DFT results

We ran HSE06 on the Sn_Hf-Cu_i associate in baddeleyite-type HfO2 (charge 0, spin 1/2, about C1 symmetry, nucleus: Hf with 7 O at 2.02 to 2.26 Å, 3.91 Å from the atom with the most spin) (remark: this charge is never the stable one) and found that its Voronoi atomic spin population ρ is 0.011 electrons and its d-orbital spin population in the atom's PAW sphere is 0.012 electrons.